Calculated properties

With rev-vdW-DF2, we obtain for an ordered monolayer of the thiol C11H22S (R-SH → RS* + H*, R = undec-10-enyl, H* on a surface anion) on bare monoclinic WO3(001) (remark: not checked against measurements; a small difference, which magnifies errors; at one density or more, protons moved, so the layer isn't quite the equation's product) an energy change per molecule added on taking the packing density from 1.84 to 3.69 per nm² (negative if energy is released) of -1.7 eV.
Calculations on a surface Hf atom (bonded to 6 O, and to O of the adsorbate; 3.3 Å below the adsorbate-free surface's top heavy atom) beside intact adsorbed Si(OEt)4 on a-HfO2 (6.7 OH/nm²) (surface coverage 0.84 nm⁻²) with HSE06 ΔSCF on r2SCAN+rVV10 geometries (remark: its lab check passed, but had no case like this; one small patch, and a learned potential made the glass; its calibration, in a metal, may not carry over; a bond of the surface opens; less sure for a transition metal in a compound) yield a BE(Hf 4f7/2) relative to E_vac of the surface prior to adsorption (single-line experimental calibration) of 21.00 eV.
With harmonic transition-state theory on optB88-vdW//rev-vdW-DF2, we obtain for the reaction SiH2Cl2* → SiHCl2* + H* on Si-terminated C54-TiSi2(111) precovered with 3.7 N(CH3)2 per nm² (1.36 nm² cell) (remark: the same calculation in rev-vdW-DF2 missed its lab check on clean surfaces' barriers; the layer rearranges into a higher form than its reference, and a lower one may exist) a common logarithm of the rate constant of the back reaction in s⁻¹ per site, at 300 °C and unit coverages of 5.4 and a log10 of the reactive sticking probability at 300 °C, assuming no blocking by the layer of -4.0.
With harmonic transition-state theory on optB88-vdW//rev-vdW-DF2, we obtain for the formation of 2 O* from O2* on Ru(0001) carrying 1.9 EtCp groups/nm² (surface cell area 1.59 nm²) (remark: the same calculation in rev-vdW-DF2 missed its lab check on clean surfaces' barriers; any barrier to entering the layer is left out; no saddle, as the path falls straight to the products) a log10 of the reactive sticking probability at 300 °C, assuming no blocking by the layer of 0.0.
Calculations on a C atom (in a molecule with no bond to the surface; bonded to 2 C and N) of intact adsorbed aniline on Si(100)-(2×1), with one OH and one H on each dimer, and every OH on the same side of the row (coverage 0.85 per nm²) with r2SCAN ΔSCF on r2SCAN+rVV10 geometries (remark: not checked against measurements) yield a ΔBE(C 1s) vs. C bonded to N and 2 C in C6H5NH2(g) of -0.87 eV, an initial-state part of the C 1s shift (relative to C bonded to N and 2 C in gaseous aniline) of 0.30 eV and a final-state (screening) part of the C 1s shift (relative to C bonded to N and 2 C in gaseous aniline) of -1.17 eV.
With PBE0-D3(BJ) on r2SCAN+rVV10 geometries, we obtain for one N2 molecule in amorphous C96H54 (a-C:H, [H] = 36 at.%) (min.-energy site, 1 cell, d(center–nearest atom) = 2.67 Å in pristine glass, min. contact d(N···H) = 2.53 Å) (remark: not checked against measurements; the glass is a bond-switching model; for the intact gas, which may also react with the glass) a solution energy (relative to the free gas, negative if bound) of -0.26 eV.
With rev-vdW-DF2, we obtain for the surface reaction CH3CH_ads → CH2CH_ads + H_ads on RhAl(110), Al/Rh termination (remark: this method missed its lab check) an activation energy (Ea) relative to the adsorbed reactant state of 0.48 eV.
With transition-state theory on rev-vdW-DF2//r2SCAN+rVV10, we obtain for the reaction [C2H5O]* + Mo(CO)6 → [C2H5O]Mo(CO)5* + CO at a full inhibitor layer of ethanol (bound by EtOH + OH* → C2H5O* + H2O; 5.4 per nm²), less one molecule per cell, on a-Al2O3 (7.2 OH/nm²) (1.11 nm² slab cell, gas phase at 10 Pa) (remark: not checked against measurements; one patch of a glass that a learned potential made; the slab has a lower form; with estimated vibrations) a common logarithm of the net per-site reaction rate in s⁻¹ at 150 °C, competition from other reactions ignored of -16.6, a common logarithm of the net per-site reaction rate in s⁻¹ at 250 °C, competition from other reactions ignored of -13.5 and a common logarithm of the net per-site reaction rate in s⁻¹ at 350 °C, competition from other reactions ignored of -11.4.
Calculations on W-site Mg in free-standing 2H-WSe2 single layer with dielectric-dependent range-separated hybrid r2SCAN yield a q_max (stable charge states) of 1 e and a lowest stable charge state of -2 e.
Calculations on *CHNH2 → *CHNH + *H on t-MoSi2(112) (tetragonal phase, Si-terminated) with harmonic transition-state theory on RPBE//rev-vdW-DF2 (remark: the surface itself rearranges) yield a base-10 logarithm of the forward reaction rate constant in s⁻¹ at 200 °C of 1.6, a base-10 logarithm of the forward reaction rate constant in s⁻¹ at 300 °C of 3.5 and a base-10 logarithm of the forward reaction rate constant in s⁻¹ at 400 °C of 4.8.
With r²SCAN, we obtain for nitrogen on the sulfur site complexed with chlorine on the sulfur site (N_S–Cl_S) in 2H-tungsten disulfide (2H polytype, at the measured lattice, charge 0, C3v symmetry, local vibrational mode: the 2nd highest of 3) a proportion of the vibrational mode's kinetic energy localised on the nitrogen of the defect of 0.91, a fraction of the mode's kinetic energy on a nearby Cl atom of 0.04 and an angle between the c axis and the displacement of the defect N atom of 0 deg.
Calculations on polar orthorhombic (Pca21) HfO2 with In on 6.25% of the cation sites and compensating vacancies on 1.56% of the O sites ((001) film at 0% biaxial strain, one quasi-random Hf30In2O63 cell, single domain, axis 1 the long one and 3 along the polarization as counted from fluorite) with r²SCAN (remark: not checked against measurements) yield a second-order elastic constant C44 of 90 GPa, a second-order elastic constant C55 of 84 GPa and a second-order elastic constant C66 of 121 GPa.
Calculations on gaseous WCl2Br3 (name: tribromodichlorotungsten) with ωB97M-V//ωB97X-D3(BJ) yield a change in cation energy upon geometry optimization from the neutral structure of -0.18 eV and an anion relaxation energy (E_relaxed − E_neutral geometry) of -0.33 eV.
Calculations on Ce-substituted ZrO2 with the tetragonal P42/nmc structure and an Ce cation fraction of 12.5% (no applied stress, one SQS realization with cell contents Zr28Ce4O64) with r2SCAN+rVV10 (remark: this method missed its lab check) yield a total energy relative to the ferroelectric orthorhombic phase (Pca21) of 7.2 meV per formula unit.
Calculations on the gas-phase dissociative electron attachment e⁻ + SF2Br → SFBr + F⁻ with PBE0-D3(BJ)//ωB97X-D3(BJ) (remark: not checked against measurements) yield a minimum energy thermochemically required for the reaction at 0 K of -1.02 eV.
Calculations on the reaction chain-C6* → 2 CCC* on Co/Si-terminated CoSi(100) (chain-C6: a chain of bare carbon atoms) with harmonic transition-state theory on r2SCAN+rVV10//rev-vdW-DF2 (remark: the same calculation in rev-vdW-DF2 missed its lab check on barriers; the barrier may be far too high, as the path may not begin at the reactant's lowest pose; the slab's lower magnetic state isn't used) yield a base-10 logarithm of the forward reaction rate constant in s⁻¹ at 200 °C of -3.9, a base-10 logarithm of the forward reaction rate constant in s⁻¹ at 300 °C of -1.1, a base-10 logarithm of the forward reaction rate constant in s⁻¹ at 400 °C of 0.9 and a common logarithm of the rate constant of the back reaction in s⁻¹ per site, at 300 °C and unit coverages of -1.3.